Simulation summary

Rh7Ga (Fm-3m)
functional: PBEsol
density of states within about 0.4 eV of the Fermi energy: 1.034 states/eV per atom

ScBi2S4Cl (C2/m)
functional: HSE06
cell length a: 12.66 Å
lattice parameter b: 3.814 Å
c: 9.534 Å
calculated density: 5.227 g/cm^3
nearest-neighbor distance averaged over all atoms: 2.665 Å
lattice angle β of the conventional cell: 120.1 °